First-principles data

SiO₂ on strained Si₀.₅Ge₀.₅(001), lattice-matched in-plane to Si, Si dangling bond (backed by two Si and one Ge, a centre of the Pb family) near the interface, 0.9 Å into the Si0.5Ge0.5 from interface 1, total charge 0, reaction: Si• + H2O → Si-OH + H by r2SCAN + harmonic transition-state theory (remark: one path at one site in one model; the bonds that change differ from those named; the released atom ends up bonded, not free; may include a change elsewhere in the stack; only H's modes are counted; no tunnelling; not checked against measurements) -> deuterium kinetic isotope effect (kH/kD) for the backward reaction at 125 °C 2.4, deuterium kinetic isotope effect (kH/kD) for the backward reaction at 400 °C 1.8
Si DB (back bonds: 2 Ge, 1 O) near the HfO₂/SiO₂/Si₀.₇₅Ge₀.₂₅(001) interface (Si₀.₇₅Ge₀.₂₅ pseudomorphic to Si), 0.4 Å into the Si0.75Ge0.25 from interface 4, the lower (001) face of Si0.75Ge0.25 against SiO2, total charge 0, reaction: Si-H + H2S → Si-SH + H2 by r2SCAN + harmonic transition-state theory (remark: one path at one site in one model; the products have a lower arrangement; only H's modes are counted; no tunnelling; not checked against measurements) -> deuterium kinetic isotope effect (kH/kD) for the backward reaction at 125 °C 1.8, deuterium kinetic isotope effect (kH/kD) for the backward reaction at 400 °C 1.7
missing O atom near the interface of Al₂O₃ with 4H-SiC(0001), 5.4 Å into the amorphous Al2O3 from interface 1, the Si face, (0001), of 4H-SiC against Al2O3, total charge +1, reaction: H in the O vacancy → the vacancy + H on a nearby anion by r2SCAN + harmonic transition-state theory (remark: one path at one site in one model; the products have a lower arrangement; only H's modes are counted; no tunnelling; not checked against measurements) -> deuterium kinetic isotope effect (kH/kD) for the backward reaction at 125 °C 4.5, deuterium kinetic isotope effect (kH/kD) for the backward reaction at 400 °C 2.6
O_2Ge≡Si• near the interface of SiO₂ on Ge(001), 1.1 Å into the amorphous SiO2 from interface 2, total charge 0, reaction: Si• + H2 → Si-H + H by r2SCAN + harmonic transition-state theory (remark: one path at one site in one model; the bonds that change differ from those named; the released atom ends up bonded, not free; an end point may not be fully relaxed; only H's modes are counted; no tunnelling; the same calculation in HSE06 missed its lab check) -> deuterium kinetic isotope effect (kH/kD) for the backward reaction at 125 °C 5.4, deuterium kinetic isotope effect (kH/kD) for the backward reaction at 400 °C 2.6
O vacancy near the SiO₂/polar-GaN interfaces, 6.1 Å into the amorphous SiO2 from interface 1, the Ga face, (0001), of GaN against SiO2, total charge +1, reaction: Si-H-Si → Si-Si + H on a nearby anion by r2SCAN + harmonic transition-state theory (remark: one path at one site in one model; more than one step, with one saddle converged; the products have a lower arrangement; only H's modes are counted; no tunnelling; not checked against measurements) -> deuterium kinetic isotope effect (kH/kD) for the backward reaction at 125 °C 4.7, deuterium kinetic isotope effect (kH/kD) for the backward reaction at 400 °C 2.7
O vacancy near the interface of an amorphous HfO₂ layer on a WS₂ monolayer, 6.1 Å into the amorphous HfO2 from interface 1, total charge 0, reaction: the O vacancy + H2 → 2 H on its cations by r2SCAN+rVV10 + harmonic transition-state theory (remark: one path at one site in one model; the H2 is bound to the site; only H's modes are counted; no tunnelling; not checked against measurements) -> deuterium kinetic isotope effect (kH/kD) for the backward reaction at 125 °C 1.7, deuterium kinetic isotope effect (kH/kD) for the backward reaction at 400 °C 1.5
Si dangling bond back-bonded to two Si and one O near the HfO₂/Si(001) interface, 0.6 Å into the Si from interface 2, the lower (001) face of Si against HfO2, total charge 0, reaction: among the atoms of Si-F + H2O, a step that breaks Si-F, Hf-O, O-Hf, Hf-O and O-H and forms Si-O, O-Hf, O-H, Hf-F and Hf-O by r2SCAN + harmonic transition-state theory (remark: one path at one site in one model; a more direct path may be much lower; an end point may not be fully relaxed; the products have a lower arrangement; only H's modes are counted; no tunnelling; not checked against measurements) -> deuterium kinetic isotope effect (kH/kD) for the backward reaction at 125 °C 0.9, deuterium kinetic isotope effect (kH/kD) for the backward reaction at 400 °C 1.1
interfacial O vacancy in Al-doped HfO₂/SiO₂ on Si(001), 0.2 Å into the amorphous HfO2 from interface 3, the second interface of SiO2 with HfO2, total charge +1, reaction: H in the O vacancy → the vacancy + H on a nearby anion by r2SCAN + harmonic transition-state theory (remark: one path at one site in one model; an end point may not be fully relaxed; the products have a lower arrangement; only H's modes are counted; no tunnelling; not checked against measurements) -> deuterium kinetic isotope effect (kH/kD) for the backward reaction at 125 °C 4.3, deuterium kinetic isotope effect (kH/kD) for the backward reaction at 400 °C 2.6